DFT results

[HSE06 hybrid DFT] Zn15Rh (P312), neutral C interstitial, 48-atom cell: density of electronic states g(E) within roughly 0.4 eV on either side of the Fermi level = 0.205 states/eV per atom
[r2SCAN meta-GGA] Sr2B2S5 (P1), neutral vacancy on the Sr sublattice (10-fold site), 36-atom cell (remark: doubtful): total magnetic moment per cell = 2 Bohr magnetons, maximum spin magnetic moment on a single atom = 0.249 Bohr magnetons
[DFT-LDA] BaMgAsH (P4/nmm), (100) surface, 11.0 Å film: VBM depth below vacuum = 3.46 eV
[DFT (PBEsol)] Hg4AuAg3S4 (P-1) (remark: doubtful: it relaxed to a cell whose proportions differ from the given one's by over 8%): m_h* (harmonic average over directions) = 0.380 m₀, G_VRH = 6.14 GPa, Young's modulus (Voigt–Reuss–Hill average) = 17.29 GPa, largest normal-mode wavenumber at the simulation cell's Brillouin-zone center = 338.0 cm⁻¹, energy relative to the composition-weighted average of AuHgS and AgHgS in their C2/m forms = -0.325 meV atom⁻¹, ν (Hill average) = 0.409
[HSE06 hybrid DFT] Al5CoIr4 (P4/mmm), (101) surface plane, 11.6 Å film: density of electronic states g(E) within roughly 0.2 eV on either side of the Fermi level = 0.228 states/eV per atom, spin polarisation near the Fermi level = 1.66 %, maximum spin magnetic moment on a single atom = 1.217 Bohr magnetons
[DFT (PBEsol)] HfZrW4 (F-43m): atomic volume = 18.0 Å³ per atom
[TASK] SnPb2Se2Te (P3m1), neutral Sn antisite on the Pb site (next to 3 Se and 3 Te), 24-atom cell (remark: doubtful: the cells may differ in a second way, such as a distortion that only some of them made, so their differences needn't come from the stated change): calculated maximum bandgap in the neighbourhood of the Fermi energy = 0.773 eV, calculated energy gap between occupied and unoccupied states = 0.773 eV
[PBEsol+SOC] TiMnFePt (F-43m), (110) surface, 4.2 Å film (remark: doubtful): density of electronic states g(E) within roughly 0.2 eV on either side of the Fermi level = 1.130 states/eV per atom, maximum spin magnetic moment on a single atom = 3.295 Bohr magnetons, maximum on-site orbital magnetic moment (absolute value) = 0.014 Bohr magnetons